Crystal  Space group  Method  Formation energy [eV per atom]  experiment
wurtzite zinc monoxide  P63mc  hybrid DFT (HSE06)  -1.54  formation enthalpy = -350 kJ/mol, or -1.81 eV/atom (wurtzite, 300 K)